Calculated properties

Calculations on Ca in place of Al at the 180° domain wall on (21-30) in wurtzite AlN (an IDB* with a kink every 2½ cells, whose step moves those kinks, charge -1, one defect per 82 Å² of wall) with r²SCAN+rVV10 yield a shortest bond length of Ca at its most favourable position at the domain wall of 2.18 Å, a Ca Bader charge at the energetically favored wall site of 1.41 e, a shortest bond length of Ca in the energetically favored domain of 2.19 Å and a QB(Ca), lower-energy domain of 1.41 e.